DFT results

We ran PBE+D3 on InBNP (P3m1) (-1.6% biaxial strain in the (0001) plane) and found that its E_strain is 6.737 meV atom⁻¹ and its average in-plane normal stress (+ tensile, − compressive) is -4.997 GPa.